Simulation summary

Calculations on a neutral Mn-on-Pd antisite (site 1 of 4) in Sc2MnPd9 [P4/mmm] (24-atom cell) with r2SCAN meta-GGA yield a N(E) within ~0.4 eV of E_F of 0.535 states/eV per atom, a spin polarisation of the electronic states near the Fermi level of 2.53 %, a net spin magnetic moment per cell of 14.13 μ_B and a maximum local spin moment of 4.265 μ_B.
With r2SCAN meta-GGA, we obtain for a neutral Y vacancy defect (Vac(Y)) (site 2 of 2) in Y2Au2Sn [P42/mnm] (cell size N_atoms = 40) (remark: doubtful: a label or description may not fit the structure that was computed) a N(E) within ~0.4 eV of E_F of 0.472 states/eV per atom.
Calculations on LaCoAs2 [P4/nmm] with r2SCAN meta-GGA yield a N(E) within ~0.4 eV of E_F of 0.580 states/eV per atom, a spin polarisation of the electronic states near the Fermi level of 6.06 % and a maximum local spin moment of 0.818 μ_B.
With MS1, we obtain for TaNbS4 [I41md] a N(E) within ~0.4 eV of E_F of 0.500 states/eV per atom.
With DFT (PBEsol), we obtain for a B-for-S substitution (B(S)) in rock-salt ScS [Fm-3m] (6.25% B substitution) a N(E) within ~0.4 eV of E_F of 0.493 states/eV per atom.
Calculations on a neutral Pd vacancy defect (Vac(Pd)) in SrCa8Pd6 [R-3] (cell size N_atoms = 30) with BEEF-vdW yield a N(E) within ~0.4 eV of E_F of 0.496 states/eV per atom.
Calculations on Cl substituting for S (site 1 of 6) in TaMoS3Te [Pm] (1 in 12) with optB88-vdW yield a N(E) within ~0.4 eV of E_F of 0.502 states/eV per atom.
With r2SCAN meta-GGA, we obtain for a neutral As vacancy defect (Vac(As)) (site 2 of 2) in Sc4As3Se [Cmmm] (cell size N_atoms = 32) a N(E) within ~0.4 eV of E_F of 0.324 states/eV per atom.
Calculations on BaCaAu10 [Pmmm] with rMS-RPBEl yield a N(E) within ~0.4 eV of E_F of 0.354 states/eV per atom.
Calculations on a neutral Ge vacancy (site 3 of 15) in Ge15C [P1] (32-atom cell) with GFN1-xTB (tight binding) yield a N(E) within ~0.4 eV of E_F of 0.320 states/eV per atom.
With optB88-vdW, we obtain for Ta substituting for Nb in Nb2V3Rh [P63/mmc] (1 in 12) a N(E) within ~0.4 eV of E_F of 1.129 states/eV per atom.
With r²SCAN+rVV10, we obtain for a Si-for-Al substitution (Si(Al)) in MgAu4Zn2Al [R-3m] (substitution level 1/4) a N(E) within ~0.4 eV of E_F of 0.247 states/eV per atom.